First-principles data

## interface between CoAl(110) and B-type pentoxide-type Ta<sub>2</sub>O<sub>5</sub>(100)
r²SCAN+rVV10 with HSE06 band edges results
n-type Schottky barrier: 1.00 eV

## Fm-3m BaS(100) on P63cm YInO3(10-10)
r²SCAN+rVV10 with HSE06 band edges results
valence-band offset (BaS minus YInO<sub>3</sub>): 1.10 eV
conduction-band offset (BaS minus YInO<sub>3</sub>): 0.60 eV